Simulation summary

PBEsol gives IrMoO5 in Amm2 (+1.6% biaxial strain in the (001) plane) a lattice constant a of 3.815 Å, a lattice constant b of 3.967 Å, a lattice constant c of 12.26 Å, a density of 6.590 g/cm³, a mean distance to the nearest neighbour of 1.902 Å and a shortest distance from Ir to its first shell of neighbours of 1.907 Å.
rev-vdW-DF2 predicts that Sn4C3Ge in P3m1 has a lattice constant a of 3.702 Å, a lattice constant c of 12.80 Å, a density of 6.375 g/cm³, a mean distance to the nearest neighbour of 2.262 Å, a shortest distance from C to its first shell of neighbours of 2.209 Å and a longest distance from C to its first shell of neighbours of 2.247 Å.
PBE gives MnCoNi6 in C2/m (+0.5% biaxial strain in the (001) plane) a lattice constant a of 7.963 Å, a lattice constant b of 3.568 Å, a lattice constant c of 7.065 Å, a density of 8.622 g/cm³, a mean distance to the nearest neighbour of 2.481 Å and a shortest distance from Co to its first shell of neighbours of 2.479 Å.
PBE+U predicts that Li4Co3NiO8 in R-3m has a lattice constant a of 5.697 Å and a lattice constant c of 14.17 Å.
PBE predicts that BaCuRuAs2 in I-4m2 (+1% uniaxial strain along [001]) has a lattice constant a of 4.114 Å, a lattice constant c of 12.80 Å, a density of 6.927 g/cm³, a mean distance to the nearest neighbour of 2.653 Å, a shortest distance from Ba to its first shell of neighbours of 3.455 Å and a longest distance from Ba to its first shell of neighbours of 4.534 Å.
PBEsol gives PdRuCo8 in P2/m (-3% biaxial strain in the (010) plane) a lattice constant a of 5.972 Å, a lattice constant b of 2.589 Å, a lattice constant c of 7.241 Å, a density of 10.43 g/cm³, a mean distance to the nearest neighbour of 2.389 Å and a shortest distance from Pd to its first shell of neighbours of 2.461 Å.
PBEsol gives CrNiSe2 in P-3m1 (at 2.5 GPa) a lattice constant a of 3.566 Å, a lattice constant c of 5.519 Å, a density of 7.338 g/cm³, a mean distance to the nearest neighbour of 2.469 Å, a shortest distance from Cr to its first shell of neighbours of 2.499 Å and a longest distance from Cr to its first shell of neighbours of 2.760 Å.
PBEsol gives 6H-silicon carbide a lattice constant a of 3.078 Å, a lattice constant c of 15.10 Å, a density of 3.223 g/cm³, a mean distance to the nearest neighbour of 1.885 Å and a shortest distance from Si to another atom of 1.884 Å. When it is measured, a = 3.081, c = 15.117 Å (6H) and the density is 3.22 g/cm³ (6H, ceramic, 298 K, hot-pressed SiC-N grade, minor sintering additives, about 0.6 wt% O).